Compound; Symmetry; System; experimental value; Functional; Remark; Result
tetragonal AgCu₂PS₄; I-42m; -; -; LDA; -; calculated smallest direct gap 1.504 eV
tetragonal Al₂AsIn₂Sb₃; P-4m2; -; -; PBEsol+D3(BJ); -; calculated smallest direct gap 0.246 eV
CaHgZn2Te4; I-4; -; -; DD-r²SCANH; -; calculated smallest direct gap 1.711 eV
cubic barium hexafluorostannate (BaSnF₆); Fm-3m; +1.6% biaxial strain parallel to (001), zero out-of-plane strain; -; SCAN; -; calculated smallest direct gap 6.598 eV
monoclinic AgAuRb₂S₂; C2/m; -; -; HSE06; -; calculated smallest direct gap 2.534 eV
In2GaP3; I-4m2; at 8 GPa; -; HSE06; -; calculated smallest direct gap 2.155 eV
BFCl2; Cmcm; -; -; rVV10; -; calculated smallest direct gap 5.097 eV
HP-clinoenstatite magnesium metasilicate; -; pressurized to 8 GPa; MgSiO3 (enstatite, Pbca) at ambient pressure: band gap 8.8 eV (300 K, normal-incidence specular reflectance); r²SCAN; -; calculated smallest direct gap 5.998 eV
half-Heusler TiPtGe; F-43m; +3% biaxial strain in the (110) plane, other dimensions held; -; HSE06; -; calculated smallest direct gap 2.294 eV
CaGa2O4; Cmcm; on the lattice of CaIn2O4; -; DSH; -; calculated smallest direct gap 3.788 eV
orthorhombic Mg₅SSe₄; Immm; -; -; HSE06; -; "calculated smallest direct gap 2.701 eV; hole mass (harmonic mean over directions) 0.558 m_e"
trigonal Ge₃Hg₄S₄Sn; P3m1; fixed Hg₄SnPb₃S₄ cell; -; HSE12s; -; calculated smallest direct gap 1.370 eV
trigonal zinc silicon nitride (ZnSiN₂); P3m1; pressurized to 3 GPa; -; r²SCAN0; -; calculated smallest direct gap 3.154 eV
orthorhombic O₄PRb₂Tl; Imm2; -; -; HSE06; -; calculated smallest direct gap 5.202 eV
monoclinic CdSe₂Te₂Zn₃; Pm; -; -; DD-r²SCANH; -; calculated smallest direct gap 1.800 eV
CdSe; R3m; -; CdSe (α, P63mc): band gap 1.74 eV (298 K); r²SCAN; -; calculated smallest direct gap 1.070 eV
orthorhombic AsGa₂In₃P₄; Imm2; biaxially strained by -0.5% in the (001) plane; -; r²SCAN-L; -; calculated smallest direct gap 0.776 eV
antiperovskite HNa₃Se; -; -; -; GGA-PBEsol; -; calculated smallest direct gap 2.979 eV
Ag2HgSnS2Se2; Fmm2; +2.4% biaxial strain in the (001) plane; -; HSE06; -; "calculated smallest direct gap 0.613 eV; energy relative to the unstrained cell 4.363 meV/atom; mean in-plane stress, positive in tension 1.098 GPa"
orthorhombic Mg₃O₄Zn; Cmmm; pressurized to 4 GPa; -; HSE06; -; calculated smallest direct gap 5.527 eV
orthorhombic As₄Ga₅P; Imm2; -; GaP0.2As0.8 (alloy, F-43m): band gap 1.67 eV (polycrystal, 1e+17 carriers per cm³, 300 K, direct, electroreflectance); HISS+SOC; -; "calculated smallest direct gap 2.021 eV; hole mass (harmonic mean over directions) 0.168 m_e"
tetragonal As₄Be₂SiSn; I-4; biaxially strained by -1.6% in the (110) plane; -; HISS; -; "calculated smallest direct gap 1.675 eV; energy relative to the unstrained cell 6.220 meV/atom; mean in-plane stress, positive in tension -3.142 GPa"
H2HgNCl; Pmma; +1% uniaxial strain along [010], other dimensions held; -; GW (G0W0 from HSE06); -; calculated smallest direct gap 5.262 eV
tetragonal AlAs₂Ga₂P; I-4m2; pressurized to 2 GPa; -; B3PW91; -; calculated smallest direct gap 2.625 eV
monoclinic BrCl₃KNa₂Tl; Pm; biaxially strained by -1.5% in the (001) plane; -; r²SCAN+rVV10; -; calculated smallest direct gap 4.122 eV
orthorhombic BeCdSe₂; Pmc2₁; -; -; GGA-PBEsol; -; calculated smallest direct gap 1.508 eV
zinc monoxide (ZnO); -; sheared by +3% between the [0001] and [11-20] axes; unstrained ZnO (wurtzite, P63mc): band gap 3.2 eV; AM05; -; calculated smallest direct gap 0.718 eV
trigonal AlBGa₂P₄; P3m1; -; -; WC; -; calculated smallest direct gap 0.555 eV
trigonal GaP₄Sb₃; P3m1; -; -; GGA-PBEsol; doubtful: the gap is so narrow that the bands may be crossed or inverted; calculated smallest direct gap 0.670 eV
rhombohedral GaLaN₅Sc₃; R3m; -; -; HSE06; -; calculated smallest direct gap 1.617 eV
orthorhombic Li₃NbSe₂Te₂; Cmm2; -; -; HSE06; -; "calculated smallest direct gap 2.827 eV; hole mass (harmonic mean over directions) 1.168 m_e; shear modulus (Hill average) 5.24 GPa; Young's modulus (Hill average) 13.23 GPa; Poisson's ratio (Hill average) 0.262; longitudinal speed of sound in a polycrystal 2.237 km/s"
Cs2MgH4; I4/mmm; -; -; evGW@r²SCAN; -; calculated smallest direct gap 6.140 eV